Computed values

AcOBr(100) in No. 129 (4.3 Å slab) was studied in HSE06, where its calculated bandgap equals 5.27 eV.
Within PBEsol, the (010) surface of Ca2FeMoO6 in P21/c (8.3 Å film) is found to have a calculated bandgap of 0.00 eV.